We ran GGA-PBEsol on a Ni-for-Pt substitution (next to 3 Co, 3 Cu and 6 Pt) in rhombohedral Co2Pt2Cu3 (R3m, rhombohedral) (12.5% Ni) and found that its density of electronic states g(E) within roughly 0.4 eV on either side of the Fermi level is 0.884 states/eV per atom, its spin polarization near E_F is -55.63 %, its net spin magnetisation per cell is 14.12 μB and its largest on-site spin moment is 1.736 μB.
We ran GGA-PBEsol on Pt substituting for Fe in Ti3MnFe2 (P4/mmm) (25% Pt) and found that its density of electronic states g(E) within roughly 0.4 eV on either side of the Fermi level is 0.570 states/eV per atom, its net spin magnetisation per cell is 0.000 μB and its largest on-site spin moment is 0.000 μB.
We ran HSE03 on a neutral Rh vacancy (5-fold site) in tetragonal Rh5Ge7 (I4mm, tetragonal) (36-atom cell) (remark: doubtful: the average over energy may be far from the value at the Fermi level itself, and can even change the other way) and found that its density of electronic states g(E) within roughly 0.4 eV on either side of the Fermi level is 0.369 states/eV per atom.
We ran GGA-PBEsol on a neutral Ar interstitial in trigonal CaPt3B (P-31m, trigonal) (30-atom cell) and found that its density of electronic states g(E) within roughly 0.4 eV on either side of the Fermi level is 0.297 states/eV per atom.
We ran GGA-PBEsol on a Cd-for-Mg substitution (site 3 of 3) in orthorhombic Mg2Pt3Al (Cmmm, orthorhombic) (1 in 12) and found that its density of electronic states g(E) within roughly 0.4 eV on either side of the Fermi level is 0.232 states/eV per atom.
When a neutral Pt-on-Mg antisite (4-fold site) in monoclinic Mg6RhPt (C2/m, monoclinic) (32-atom cell) is calculated with HSE, the density of electronic states g(E) within roughly 0.4 eV on either side of the Fermi level is 0.260 states/eV per atom.
When a neutral Ti-on-Pt antisite (site 1 of 2) in trigonal TiSnPt2Se8 (P3m1, trigonal) (36-atom cell) is calculated with BEEF-vdW, the density of electronic states g(E) within roughly 0.4 eV on either side of the Fermi level is 0.313 states/eV per atom.
When orthorhombic BaMg (Pmma, orthorhombic) is calculated with BEEF-vdW, the density of electronic states g(E) within roughly 0.4 eV on either side of the Fermi level is 1.010 states/eV per atom.
When a Ru-for-Fe substitution in cubic FePd7 (Fm-3m, cubic) (1 in 4) is calculated with r²SCAN, the density of electronic states g(E) within roughly 0.4 eV on either side of the Fermi level is 0.993 states/eV per atom, the spin polarization near E_F is -49.75 %, the net spin magnetisation per cell is 24.28 μB and the largest on-site spin moment is 3.651 μB.
We ran r²SCAN on a La-for-Sr substitution (12-fold site) in monoclinic Sr3Pt4Ge2 (C2/m, monoclinic) (1 in 9) and found that its density of electronic states g(E) within roughly 0.4 eV on either side of the Fermi level is 0.406 states/eV per atom.
When tetragonal CrFeCo2 (P4/mmm, tetragonal) is calculated with GGA-PBEsol (remark: doubtful), the density of electronic states g(E) within roughly 0.4 eV on either side of the Fermi level is 1.062 states/eV per atom, the spin polarization near E_F is -31.10 % and the largest on-site spin moment is 1.831 μB.
We ran HSE03 on a Br-for-Se substitution (site 4 of 4) in orthorhombic Ta2NbMoSe8 (Imm2, orthorhombic) (1 in 16) (remark: doubtful: the cells may differ in a second way, such as a distortion that only some of them made, so their differences needn't come from the stated change) and found that its density of electronic states g(E) within roughly 0.4 eV on either side of the Fermi level is 0.407 states/eV per atom.